Q: What does HISS give for the (100) tetragonal Cd2 P4 Si1 Sn1 surface (space group I-4) (slab thickness = 14.4 Å)?
A: The ionization energy is 5.55 eV.

Q: What does optPBE-vdW give for Cl_Se (4-fold site) in orthorhombic Ca1 Se4 Y2 (space group Imma) (1/32 substitution)?
A: The computed maximum gap around the Fermi energy is 1.242 eV and the computed ε(lowest unoccupied) − ε(highest occupied) is 0.000 eV.

Task: estimate the r2SCAN result for Zr2HfNbSi4Bi4 (space group I4mm).
Answer: formation enthalpy -0.35 eV atom⁻¹

Q: What does PBEsol give for trigonal In2 O1 Ti6 (space group P-3m1)?
A: The mean atomic volume is 15.7 Å^3/atom.